Calculated properties

According to r2SCAN, sodium nickel hydride (NaNiH3) in Pm-3m, cubic (at 600 K) has a phonon thermal conductivity (κph) of 11 W/m-K, a lattice thermal conductivity without isotope scattering of 11 W/m-K, a phonon thermal conductivity for a grain size of 100 nm of 9.1 W/m-K, a thermal diffusivity of the lattice of 2.6 mm²/s, a volumetric heat capacity at constant volume of 4.05 MJ/(m³ K) and a heat-capacity-weighted anharmonic linewidth (% of frequency) of 5.2. At the r2SCAN+rVV10 level, LaSeCl in Pnma, orthorhombic shows a calculated smallest valence-to-conduction band separation at the same k-point of 1.65 eV. According to r2SCAN, BaTi4(PO4)6 in R-3 has a maximum polar-mode LO frequency ωLO of 1238 cm^-1. At the HSE06 with spin–orbit coupling level, p-type transport in barium strontium aluminum arsenide (Ba2SrAl2As4) in C2/m, monoclinic shows a thermopower at 600 K for a doping level of 1e+18 cm⁻³ of 610 μV/K, a thermopower at 600 K for a doping level of 1e+19 cm⁻³ of 416 μV/K, a thermopower at 600 K for a doping level of 1e+20 cm⁻³ of 226 μV/K and a thermopower at 600 K for a doping level of 1e+21 cm⁻³ of 71 μV/K. According to r2SCAN with spin–orbit coupling, p-type transport in ordered Ga0.75Al0.25N in Cm, monoclinic has a thermopower at 300 K for a doping level of 1e+18 cm⁻³ of 632 μV/K, a thermopower at 300 K for a doping level of 1e+19 cm⁻³ of 435 μV/K, a thermopower at 300 K for a doping level of 1e+20 cm⁻³ of 248 μV/K and a thermopower at 300 K for a doping level of 1e+21 cm⁻³ of 93 μV/K. According to r2SCAN+rVV10 and r2SCAN, zinc gallium aluminum telluride (ZnGaAlTe4) in I-4, tetragonal has a stiffness matrix element C16 of 0.2 GPa. At the r2SCAN level, magnesium hafnium nitride (MgHfN2) in R-3m, rhombohedral (at 300 K) shows a 50% quantile of the κL-weighted phonon frequency distribution for a 100 nm grain size of 137 cm^-1 and a 90% quantile of the κL-weighted phonon frequency distribution for a 100 nm grain size of 302 cm^-1. According to r2SCAN, uranyl dichloride in Pnma, orthorhombic has a maximum polar-mode LO frequency ωLO of 994 cm^-1. According to HSE06 with spin–orbit coupling, holes in Cu3PO4 in P-43m has a maximum S²σ/τ at 300 K of 16 ×10¹⁰ W/(m K² s), a maximum S²σ/τ at 600 K of 37 ×10¹⁰ W/(m K² s) and a maximum S²σ/τ at 900 K of 46 ×10¹⁰ W/(m K² s). According to r2SCAN with spin–orbit coupling, p-type transport in C8H8BF2LiN2O4 in P2_1/m, monoclinic (remark: The holes are so heavy that they may hop rather than move in bands, which the calculation assumes) has a thermopower at 300 K for a doping level of 1e+18 cm⁻³ of 767 μV/K, a thermopower at 300 K for a doping level of 1e+19 cm⁻³ of 569 μV/K, a thermopower at 300 K for a doping level of 1e+20 cm⁻³ of 370 μV/K and a thermopower at 300 K for a doping level of 1e+21 cm⁻³ of 166 μV/K. According to HSE06, barium strontium sulfide (Ba3SrS4) in Cmmm, orthorhombic has an ε∞ of 4.28, an index of refraction of 2.07, a birefringence of 0.001, a sub-bandgap reflectance of 0.121 and an electronic polarizability of 31.2 Å³ per formula unit. According to HSE06 with spin–orbit coupling, electrons in Sr2AlSiP in P21/m has a maximum S²σ/τ at 300 K of 15 ×10¹⁰ W/(m K² s), a maximum S²σ/τ at 600 K of 32 ×10¹⁰ W/(m K² s) and a maximum S²σ/τ at 900 K of 45 ×10¹⁰ W/(m K² s).